Computed values

Formula, Case, Theory, Remark, "ICOHP(Cl-Si), mean for added Cl bonded to 1 Si [eV]", Mean Cl-Si bond order (ICOBI) for added Cl bonded to 1 Si
"initially bare Si(111), with adatoms and rest atoms (2×2), after adsorbing 0.7 HCl per nm²", 1.53 nm² cell, r2SCAN+rVV10, "a rebuilt layer, which a real surface needn't reach; from a provisional projection", -6.71, 0.86
"4H-SiC(11-20), clean before adsorbing 11.2 Cl nm⁻²", 1.07 nm² supercell, r2SCAN+rVV10, "a rebuilt layer, which a real surface needn't reach; from a provisional projection", -7.59, 0.88